First-principles data

crystal; space group; functional; result
cubic BeZn3S4; P-43m; r2SCAN; "powder d_eff 5.88 pm/V; largest nonlinear optical coefficient d with fundamental and second harmonic polarised in the same direction 8.04 pm/V; refractive index 2.306; Miller's rule coefficient Δ 0.073 pm/V"
tetragonal In2CdSe4; P-42m; r2SCAN; "powder d_eff 32.4 pm/V; largest nonlinear optical coefficient d with fundamental and second harmonic polarised in the same direction 44.2 pm/V; Miller's rule coefficient Δ 0.176 pm/V"
tetragonal ordered Cd0.5Zn0.5Se; P-4m2; r2SCAN; "powder d_eff 22.5 pm/V; largest nonlinear optical coefficient d with fundamental and second harmonic polarised in the same direction 30.8 pm/V; Miller's rule coefficient Δ 0.136 pm/V"
trigonal ordered Ga0.5Al0.5Se0.5S0.5; P3m1; r2SCAN; "powder d_eff 8.65 pm/V; largest nonlinear optical coefficient d with fundamental and second harmonic polarised in the same direction 12.7 pm/V; Miller's rule coefficient Δ 0.074 pm/V"
tetragonal GaBe2CuSe4; I-42m; r2SCAN; "powder d_eff 6.63 pm/V; largest nonlinear optical coefficient d with fundamental and second harmonic polarised in the same direction 9.06 pm/V; Miller's rule coefficient Δ 0.031 pm/V"
ZnTe; P63mc; r2SCAN; "powder d_eff 31.5 pm/V; largest nonlinear optical coefficient d with fundamental and second harmonic polarised in the same direction 60.2 pm/V; Miller's rule coefficient Δ 0.101 pm/V"
Nb2O5; C2; r2SCAN; "powder d_eff 8.93 pm/V; largest nonlinear optical coefficient d with fundamental and second harmonic polarised in the same direction 12.8 pm/V; Miller's rule coefficient Δ 0.062 pm/V"
tetragonal ordered Cu3Ta0.5Nb0.5S4; P-4m2; r2SCAN; "powder d_eff 6.02 pm/V; largest nonlinear optical coefficient d with fundamental and second harmonic polarised in the same direction 8.23 pm/V; Miller's rule coefficient Δ 0.049 pm/V"